r2SCAN+rVV10 gives a vertical heterostructure of one MoS2 monolayer on one polar α-In2Se3-type Al2Se3 monolayer (2×2 on √3×√3 cells, rotated by 30°, the polar layer strained to fit) (remark: not checked against measurements) a biaxial strain of the α-In2Se3-type Al2Se3 layer of -2.3 %, a magnitude of the electrostatic potential step across a lone α-In2Se3-type Al2Se3 layer on this lattice of 2.014 V and a biaxial strain in the MoS2 layer of 0.00 %.